First-principles data

[HSE06] HfZrO4 [Pc], Si on Hf's site next to Ta on Hf's site, an ordered alloy: (2+/+) thermodynamic transition level above the valence band edge = 0.78 eV, (2+/+) thermodynamic transition level below the conduction band edge = 4.80 eV, (+/-) thermodynamic transition level above the valence band edge = 4.80 eV, (+/-) thermodynamic transition level below the conduction band edge = 0.79 eV
[r²SCAN with HSE06 band edges] GaInO4Zn [R3m, no. 160], interstitial F atom (remark: further charges may be stable): (0/-) thermodynamic transition level above the valence band edge = 1.04 eV, (0/-) thermodynamic transition level below the conduction band edge = 1.97 eV
[r²SCAN+rVV10 with HSE06 band edges] C14H14N12O6Zn [P-1, no. 2], H-site vacancy, site multiplicity 2, Wyckoff letter i, coordinates 0.1, 0.56, 0.29: (+/0) thermodynamic transition level above the valence band edge = 0.52 eV, (+/0) thermodynamic transition level below the conduction band edge = 3.62 eV, (0/-) thermodynamic transition level above the valence band edge = 3.03 eV, (0/-) thermodynamic transition level below the conduction band edge = 1.11 eV
[HSE06] AsBi2Ca6P [P21/c, no. 14], P-site vacancy: (2+/+) thermodynamic transition level above the valence band edge = 0.49 eV, (2+/+) thermodynamic transition level below the conduction band edge = 0.88 eV, (+/0) thermodynamic transition level above the valence band edge = 1.37 eV, (+/0) thermodynamic transition level below the conduction band edge = 0.00 eV
[r2SCAN] β-Ga2O3, Ti-for-Ga substitution paired with a Si-for-Ga substitution: (2+/+) thermodynamic transition level above the valence band edge = 2.71 eV
[HSE06] C6H5K2NaO7 [P-1], Cl on O's site, site 2i at 0.41 0.09 0.2: (+/0) thermodynamic transition level above the valence band edge = 3.28 eV, (+/0) thermodynamic transition level below the conduction band edge = 2.96 eV, (0/-) thermodynamic transition level above the valence band edge = 4.09 eV, (0/-) thermodynamic transition level below the conduction band edge = 2.15 eV
[r²SCAN with HSE06 band edges] Sr6Sc2Al4O15 [C2], Fe on Sc's site (remark: further charges may be stable): (-/3-) thermodynamic transition level above the valence band edge = 5.54 eV, (-/3-) thermodynamic transition level below the conduction band edge = 0.24 eV
[r²SCAN+rVV10 with HSE06 band edges] NaCl-type HRb, H-site vacancy: (+/0) thermodynamic transition level above the valence band edge = 2.40 eV, (+/0) thermodynamic transition level below the conduction band edge = 1.51 eV
[DD-RSH-CAM] DyOF [R-3m], F vacancy (remark: further charges may be stable; 4f levels left out): (+/0) thermodynamic transition level above the valence band edge = 6.45 eV, (+/0) thermodynamic transition level below the conduction band edge = 2.04 eV, (0/-) thermodynamic transition level above the valence band edge = 6.93 eV, (0/-) thermodynamic transition level below the conduction band edge = 1.56 eV
[HSE06] Cs2RbInP2 [Ibam], interstitial H: (+/-) thermodynamic transition level above the valence band edge = 1.17 eV, (+/-) thermodynamic transition level below the conduction band edge = 0.39 eV
[r²SCAN with HSE06 band edges] Li4P2Sr [R-3m, no. 166], S-for-P substitution: (+/0) thermodynamic transition level above the valence band edge = 1.62 eV, (+/0) thermodynamic transition level below the conduction band edge = 0.03 eV
[HSE06] CuNdS2 [P21/c, no. 14], antisite Cu on the Nd sublattice (remark: further charges may be stable; 4f levels left out): (0/-) thermodynamic transition level above the valence band edge = 0.07 eV, (0/-) thermodynamic transition level below the conduction band edge = 2.00 eV, (-/2-) thermodynamic transition level above the valence band edge = 0.94 eV, (-/2-) thermodynamic transition level below the conduction band edge = 1.13 eV
[HSE06] SeTeZn2 [P-4m2, no. 115], F-for-Te substitution: (+/-) thermodynamic transition level above the valence band edge = 1.39 eV, (+/-) thermodynamic transition level below the conduction band edge = 0.60 eV
[HSE06] LaO4Sb [P21/c, no. 14], Si-for-Sb substitution (remark: further charges may be stable): (+/-) thermodynamic transition level above the valence band edge = 1.67 eV, (+/-) thermodynamic transition level below the conduction band edge = 3.29 eV
[r²SCAN with HSE06 band edges] Aurivillius-phase Bi2O9W2 [Pbcn, no. 60], antisite W on the Bi sublattice (remark: further charges may be stable): (3+/2+) thermodynamic transition level above the valence band edge = 2.66 eV, (3+/2+) thermodynamic transition level below the conduction band edge = 0.90 eV
[DD-RSH-CAM] AsBaCaMgP [Cmc21, no. 36], Li-for-Mg substitution: (0/-) thermodynamic transition level above the valence band edge = 0.02 eV, (0/-) thermodynamic transition level below the conduction band edge = 1.44 eV
[HSE06] AgCsO [I4/mmm, no. 139], Ba-for-Cs substitution: (+/0) thermodynamic transition level above the valence band edge = 2.62 eV, (+/0) thermodynamic transition level below the conduction band edge = 0.12 eV
[r²SCAN with HSE06 band edges] Cu2CdGeSeS3 [Cm], Ge vacancy: (2+/+) thermodynamic transition level above the valence band edge = 0.47 eV, (2+/+) thermodynamic transition level below the conduction band edge = 0.94 eV
[r²SCAN with HSE06 band edges] Na2Ba2UO2S4 [P-1], Na vacancy (remark: further charges may be stable): (0/-) thermodynamic transition level above the valence band edge = 0.64 eV, (0/-) thermodynamic transition level below the conduction band edge = 1.92 eV
[HSE06] C-type O3Y2, interstitial H atom paired with a F-for-O substitution: (2+/0) thermodynamic transition level above the valence band edge = 3.15 eV, (2+/0) thermodynamic transition level below the conduction band edge = 2.51 eV, (0/-) thermodynamic transition level above the valence band edge = 5.36 eV, (0/-) thermodynamic transition level below the conduction band edge = 0.30 eV, (-/2-) thermodynamic transition level above the valence band edge = 5.51 eV, (-/2-) thermodynamic transition level below the conduction band edge = 0.15 eV
[r²SCAN with HSE06 band edges] MgGeN2 [I-42d], C on N's site: (3+/+) thermodynamic transition level above the valence band edge = 0.39 eV, (3+/+) thermodynamic transition level below the conduction band edge = 3.56 eV, (+/0) thermodynamic transition level above the valence band edge = 0.66 eV, (+/0) thermodynamic transition level below the conduction band edge = 3.30 eV, (0/-) thermodynamic transition level above the valence band edge = 2.06 eV, (0/-) thermodynamic transition level below the conduction band edge = 1.89 eV
[HSE06] CuS2Y [Pnma, no. 62], S-site vacancy, Wyckoff 4c, x = 0.3, y = 0.25, z = 0.26 (remark: further charges may be stable): (2+/0) thermodynamic transition level above the valence band edge = 1.29 eV, (2+/0) thermodynamic transition level below the conduction band edge = 1.38 eV
[r²SCAN with HSE06 band edges] Ca6GaN5 [P63/mcm, no. 193], Ga-site vacancy: (3+/2+) thermodynamic transition level above the valence band edge = 1.17 eV, (3+/2+) thermodynamic transition level below the conduction band edge = 0.46 eV
[r²SCAN+rVV10 with HSE06 band edges] CdSiSb2 [I-42d], Sb on Si's site (remark: further charges may be stable): (+/-) thermodynamic transition level above the valence band edge = 0.75 eV, (+/-) thermodynamic transition level below the conduction band edge = 0.19 eV
[r²SCAN with HSE06 band edges] α-Bi2Mo3O12, native Mo interstitial (remark: further charges may be stable): (2+/+) thermodynamic transition level above the valence band edge = 2.97 eV, (2+/+) thermodynamic transition level below the conduction band edge = 0.71 eV, (+/0) thermodynamic transition level above the valence band edge = 3.31 eV, (+/0) thermodynamic transition level below the conduction band edge = 0.37 eV
[DD-RSH-CAM] In2S2Se2Zn [P1, no. 1], Zn-site vacancy (remark: further charges may be stable): (3+/2+) thermodynamic transition level above the valence band edge = 0.11 eV, (3+/2+) thermodynamic transition level below the conduction band edge = 2.51 eV, (2+/0) thermodynamic transition level above the valence band edge = 0.56 eV, (2+/0) thermodynamic transition level below the conduction band edge = 2.06 eV, (0/-) thermodynamic transition level above the valence band edge = 1.23 eV, (0/-) thermodynamic transition level below the conduction band edge = 1.39 eV
[HSE06] kiddcreekite (Cu6S8SnW), antisite Cu on the Sn sublattice (remark: further charges may be stable): (-/2-) thermodynamic transition level above the valence band edge = 1.24 eV, (-/2-) thermodynamic transition level below the conduction band edge = 0.37 eV
[r²SCAN with HSE06 band edges] Dy3CuGeSe7 [P63], N on Se's site, site 6c at 0.09 0.57 0.75 (remark: further charges may be stable; 4f levels left out): (0/-) thermodynamic transition level above the valence band edge = 0.28 eV, (0/-) thermodynamic transition level below the conduction band edge = 1.76 eV
[r²SCAN with HSE06 band edges] NZP-type O24P6SrZr4, native Zr interstitial (remark: further charges may be stable): (+/0) thermodynamic transition level above the valence band edge = 5.88 eV, (+/0) thermodynamic transition level below the conduction band edge = 0.53 eV
[r²SCAN with HSE06 band edges] orthorhombic antiperovskite Ca3OSi [Pnma, no. 62], N-for-O substitution (remark: Its formation energy is below zero at every Fermi level, so either the crystal takes up this defect in bulk, or a competing phase that would limit it isn't listed): (0/-) thermodynamic transition level above the valence band edge = 0.00 eV, (0/-) thermodynamic transition level below the conduction band edge = 0.61 eV
[r²SCAN with HSE06 band edges] chalcopyrite AgAlSe2, Se-site vacancy: (2+/0) thermodynamic transition level above the valence band edge = 0.77 eV, (2+/0) thermodynamic transition level below the conduction band edge = 1.53 eV, (0/-) thermodynamic transition level above the valence band edge = 1.92 eV, (0/-) thermodynamic transition level below the conduction band edge = 0.38 eV
[HSE06] IrPS [P213], interstitial H: (+/-) thermodynamic transition level above the valence band edge = 1.87 eV, (+/-) thermodynamic transition level below the conduction band edge = 0.84 eV